First-principles data

## Hf2SnSiO8 (Cmm2)
PET-OMat-S (machine-learned potential) results
lowest optical phonon at the zone centre (negative if imaginary): 63.58 cm⁻¹